When Ir solute in tungsten monocarbide (WC) in P6̄m2, No. 187 (rich limits set by the pure elements or spontaneous vacancies, ignoring other compounds) is calculated with RPBE on r2SCAN geometries (remark: the same calculation in r2SCAN missed its lab check), the equilibrium activation energy Q for diffusion via W vacancies in the W-rich limit, measured from its lowest-energy site is 9.46 eV and the activation energy for W-vacancy-mediated diffusion at equilibrium under C-rich conditions, referenced to the most stable site is 9.06 eV. We ran HSE on a Hg-for-Al substitution (HgAl) in corundum (aluminum(III) oxide) (charge +2, spin 1/2, about C1 symmetry, nucleus: O with 3 Al at 1.89 to 2.02 Å and 1 Hg at 2.00 Å, 2.82 Å from the atom with the most spin) and found that its atomic p spin population ρp (PAW sphere) is 0.034 electrons. We ran r²SCAN on the B–Sc complex (BGa–ScGa) in hexagonal gallium mononitride (charge 0) (remark: such values missed their lab check) and found that its initial-state chemical shift of the nitrogen 1s binding energy for one atom 1.1 Å from the centre of the defect, referenced to the perfect lattice is -0.36 eV, its initial-state chemical shift of the nitrogen 1s binding energy for one atom 1.9 Å from the centre of the defect, referenced to the perfect lattice is 0.30 eV, its N 1s binding-energy shift from the defect-free crystal in the initial-state approximation (average of 2 atoms 2.7 Å from the defect center) is -0.45 eV, its N 1s binding-energy shift from the defect-free crystal in the initial-state approximation (average of 2 atoms 2.8 Å from the defect center) is 0.21 eV, its initial-state chemical shift of the nitrogen 1s binding energy for one atom 3.5 Å from the centre of the defect, referenced to the perfect lattice is -0.34 eV and its initial-state chemical shift of the nitrogen 1s binding energy for one atom 4.6 Å from the centre of the defect, referenced to the perfect lattice is -0.13 eV. We ran r2SCAN with HSE06 band edges on Se on As's site in luzonite Ga3AlAs4 in P-43m (an ordered alloy) (remark: this method missed its lab check) and found that its maximum stable charge state is 1 e and its lowest stable charge state is 0.00 e. We ran r2SCAN on r2SCAN+rVV10 geometries on a C atom (bonded to 2 C and F) of intact adsorbed hexafluorobutadiene on clean monoclinic ZrO₂(1̄11) slab (coverage 0.75 per nm²) (remark: at best metastable, as a reacted form is lower) and found that its Bader effective charge of carbon in the ground state is 0.65 e, its net Bader charge of the core-ionized carbon atom, core-hole charge included is -0.64 e and its Bader electron gain ΔN of the adsorbate in response to core ionization (overestimates the transferred charge) is 0.22. When interstitial Fe in Ti2AlN in P63/mmc is calculated with r²SCAN, the local magnetic moment on Fe is 2.07 μB, the relaxation volume ΔV_rel is 9.6 Å3, the shortest Fe-Al interatomic distance is 2.20 Å and the shortest Fe-Ti interatomic distance is 2.55 Å. When a C atom (in C2H3O; bonded to O and C, and to 3 Ti of the surface) of reacted acetic acid (split into C2H3O (on Ti) and OH (on Ti)) on bare Ti(0001) (coverage 0.84 per nm²) is calculated with RPBE ΔSCF on r2SCAN+rVV10 geometries (remark: not checked against measurements; other products may be lower), the work-function-corrected C 1s BE shift (adsorbate-free surface Φ added) relative to C bonded to 2 O and C in gas-phase AcOH is -6.23 eV. We ran ωB97M-V/SMD//B3LYP-D4 on Si-C oxidation in SiF₃-CH₂SiH₃ (SiC or SiCO cluster model) by H₂O₂, aqueous (3 further explicit waters, etchant at 1 mol/L, multistep oxidation) (remark: this method missed its lab check; the change with temperature is unreliable; probably too high, as this functional overestimates saddles with a long O-O bond) and found that its Gibbs free energy barrier at 80 °C (largest rise from the reactants or any preceding minimum) is 142.9 kJ/mol and its base-10 logarithm of the per-bond Eyring rate in s⁻¹ at 80 °C and an etchant concentration of 1 mol L⁻¹ is -8.3. We ran harmonic transition-state theory on optB88-vdW//rev-vdW-DF2 on the reaction Mo(cyclo[CCHCHCHCH])(Cp)* → Mo(Cp)* + cyclo[CCHCHCHCH]* on Mo/Si-terminated tetragonal MoSi2(110) (remark: the same calculation in rev-vdW-DF2 missed its lab check on barriers; an adsorbate's ring lies on the surface, and has nearly left its metal; the saddle has no imaginary mode on a rigid slab) and found that its log10 kf(200 °C) in s⁻¹ is 5.2, its log10 kf(300 °C) in s⁻¹ is 6.5 and its log10 kf(400 °C) in s⁻¹ is 7.5. When an O atom (bonded to 3 In and 1 Zn at 2.01 to 2.29 Å) in amorphous mixed oxide of indium, gallium and zinc in the atomic proportions 5:1:3 (defect-free, quenched sample 5) is calculated with LAK on r2SCAN geometries (remark: such values missed their lab check; a learned potential made the glass), the ¹⁷O quadrupolar coupling constant C_Q is 1.94 MHz. When an O atom (bonded to 4 Zn; 2.69 Å from the defect) at an O vacancy holding two H (charge 0; as two H on metals; the missing O was bonded to 4 Zn; nearest metals Zn at 1.7 Å, Zn at 2.0 Å, Zn at 2.5 Å, Zn at 3.1 Å and Zn at 3.4 Å) in amorphous In-Zn-O with In:Zn = 1:3 is calculated with r²SCAN (remark: such values missed their lab check; a learned potential made the glass; includes a lasting rearrangement of the glass), the ¹⁷O quadrupolar coupling constant C_Q is -3.07 MHz and the electric field gradient asymmetry parameter is 0.18. When the etch reaction NiO(s) + 2 HCl(g) + PMe3(g) → NiCl2(PMe3)(g) + H2O(g) of bulk NiO in Fm-3m is calculated with rev-vdW-DF2//r2SCAN+rVV10 (remark: only r2SCAN+rVV10 has a lab check's verdict; a structure isn't fully relaxed; another spin state is close in energy), the overall reaction energy, normalized per atom removed is -1.43 eV. When an O atom (bonded to 2 In and 1 Ga; 2.59 Å from the defect) at interstitial H (charge -1; as a hydroxyl; nearest metals Zn at 2.5 Å, In at 2.6 Å, In at 2.8 Å, In at 2.9 Å and In at 3.3 Å) in amorphous mixed oxide of indium, gallium and zinc in the atomic proportions 10:1:1 is calculated with HSE06 on r2SCAN geometries (remark: such values missed their lab check; a learned potential made the glass; it may ionize in a larger cell; metals trap two of the electrons, and in HSE06 such forms are almost never as stable as charge +1), the ¹⁷O quadrupolar coupling constant C_Q is 5.17 MHz. We ran r2SCAN molecular dynamics on one impact of a neutral 50 eV Ar atom on bare Si₀.₅Ge₀.₅(100)-p(2×2) with asymmetric dimers (incident along the normal, aimed at a point 0.1 Å from the middle of the widest gap between the top atoms, on a line that passes 0.51 Å from Ge 2.9 Å below the top and 1.52 Å from Ge 4.3 Å below the top, slab at 0 K, depths below the host's highest atom, negative above it) (remark: one trajectory, not a mean) and found that its kinetic energy (KE) of the substrate atoms at a simulation time of 28.8 fs is 9.42 eV, its kinetic energy (KE) of the substrate atoms at a simulation time of 53.6 fs is 25.91 eV, its kinetic energy (KE) of the substrate atoms at a simulation time of 85.5 fs is 21.24 eV, its kinetic energy (KE) of the substrate atoms at a simulation time of 115.4 fs is 14.80 eV, its kinetic energy (KE) of the substrate atoms at a simulation time of 144.4 fs is 9.35 eV and its kinetic energy (KE) of the substrate atoms at a simulation time of 184.8 fs is 7.83 eV. We ran r2SCAN on HSE06 geometries on the Hf–S complex (HfSi–SO) in alpha-quartz silicon(IV) oxide (charge -1, spin 1/2, about C1 symmetry, nucleus: O with 2 Si at 1.59 to 1.64 Å, 3.82 Å from the atom with the most spin) (remark: this charge is never the stable one) and found that its oxygen-17 quadrupole coupling constant (QCC) is -4.78 MHz and its net unpaired spin inside the atomic Voronoi polyhedron is 0.037 electrons. When the dissociation of adsorbed CH₃CH(CH₃)NCHCHNC(CH₃)CH₃ into adsorbed CH₃C(CH₃)NCHCH and CH₃CH(CH₃)N on the Al-terminated Ni₂Al₃(101̄1) surface is calculated with harmonic transition-state theory on rev-vdW-DF2 (remark: this method missed its lab check on barriers), the log10 kf(200 °C) in s⁻¹ is 1.5, the log10 kf(300 °C) in s⁻¹ is 3.6, the log10 kf(400 °C) in s⁻¹ is 5.0 and the common logarithm of the rate constant of the back reaction in s⁻¹ per site, at 300 °C and unit coverages is -1.6.